Computed values

HfSiO4 in I41/amd, no. 141, Al-P pair (Al_{Si}–P_{Si}), charge +1, spin 1/2, about Cs symmetry, nucleus: Hf with 8 O at 2.06 to 2.29 Å, 2.2 Å from the atom with the most spin by r²SCAN on HSE06 geometries (remark: the isotropic part lacks core polarization) => Hf-177 isotropic HFCC -13.1 MHz, ¹⁷⁷Hf anisotropic hyperfine parameter b (A∥ = a + 2b) -0.69 MHz
m-HfO2, W-vacancy pair (W_{Hf}–Vac_{O}), charge -2, spin 1, on the O site with 3 Hf at a mean 2.08 Å, about C1 symmetry, nucleus: Hf with 6 O at 2.07 to 2.40 Å and 1 W at 2.77 Å, 2.77 Å from the atom with the most spin by PBEsol on HSE06 geometries (remark: hardly checked against measurements for such a metal; the ground state is unsure; the isotropic part lacks core polarization) => Hf-177 isotropic HFCC -4.31 MHz, ¹⁷⁷Hf anisotropic hyperfine parameter b (A∥ = a + 2b) 2.50 MHz
HfZrO4 in Pc, F on O's site next to W on Hf's site, polar orthorhombic phase, Hf and Zr in alternate (001) planes, charge 0, spin 3/2, on the O site with 2 Hf and 1 Zr at a mean 2.11 Å, about C1 symmetry, nucleus: Hf with 7 O at 2.04 to 2.23 Å, 3.33 Å from the atom with the most spin by DD-PBE0 on HSE06 geometries (remark: hardly checked against measurements for such a metal; the isotropic part lacks core polarization) => Hf-177 isotropic HFCC 5.48 MHz, ¹⁷⁷Hf anisotropic hyperfine parameter b (A∥ = a + 2b) 0.23 MHz
alpha-Al2O3 in R-3c, Cl on O's site next to Hf on Al's site, charge +1, spin 1/2, about C1 symmetry, nucleus: Hf with 5 O at 2.00 to 2.22 Å and 1 Cl at 2.37 Å, part of the defect and with the most spin by DD-PBE0 on HSE06 geometries (remark: hardly checked against measurements for such a metal; the orbital term is left out, and may be large; the isotropic part lacks core polarization) => Hf-177 isotropic HFCC -77.0 MHz, ¹⁷⁷Hf anisotropic hyperfine parameter b (A∥ = a + 2b) -18.2 MHz